Calculated properties

gaseous BMe(NMe3), name: methyl(trimethylamine)boron by G0W0@ωB97X-D3(BJ)//ωB97X-D3(BJ) (remark: not checked against measurements) => ionization energy of occupied level 10, counted from the highest, degenerate levels grouped 21.0 eV, ionization energy of occupied level 11, counted from the highest, degenerate levels grouped 22.0 eV, ionization energy of occupied level 12, counted from the highest, degenerate levels grouped 23.9 eV, ionization energy of occupied level 13, counted from the highest, degenerate levels grouped 30.1 eV